Computed values

HSE06+rVV10 on r²SCAN+rVV10 geometries gives one Sc atom on free-standing monolayer 1T-PtS2 with two S vacancies, one in each face and as close as they can be (remark: not checked against measurements; the empty opening is metastable; leaving the opening costs more; a lower state that displaces an atom of the sheet isn't counted) a penetration barrier through the sheet from the most stable site of 0.24 eV.
HSE06+rVV10 on r²SCAN+rVV10 geometries gives Zr adatom on free-standing 1L 1H-MoTe$_2$ with one top-face Te atom exchanged for O (remark: not checked against measurements; assumes that the spin changes freely; at its deepest site the atom has taken the place of one Mo, which it pushed off) a penetration barrier through the sheet from the most stable site of 4.87 eV.